low-density amorphous structure of InGaZnO$_{4}$ at 4.75 grams per cubic centimetre, Zn atom (neighbours O at 1.81, 1.91 and 2.06 Å; nearest metal In at 2.82 Å; 4.38 Å from the defect) at an O vacancy holding one H (charge 0; as H on metal; the missing O was bonded to 2 In, 1 Ga and 1 Zn; nearest metals Zn at 2.0 Å, Ga at 2.2 Å, In at 2.6 Å, In at 2.9 Å and Ga at 3.2 Å) by HSE06 on r²SCAN geometries (remark: not checked against measurements; a learned potential made the glass; the isotropic part lacks core polarization; this form is never the stable one in HSE06) → ⁶⁷Zn Fermi contact coupling constant 13.0 MHz, principal ⁶⁷Zn hyperfine coupling constant of smallest magnitude 12.4 MHz, principal ⁶⁷Zn hyperfine coupling constant of intermediate magnitude 12.7 MHz, largest-magnitude principal value of the ⁶⁷Zn hyperfine tensor 13.9 MHz